According to PET-OMat-S (machine-learned potential), Pd3Ti2ZrSi3 in P3m1 has a formation energy per atom of -0.68 eV atom⁻¹.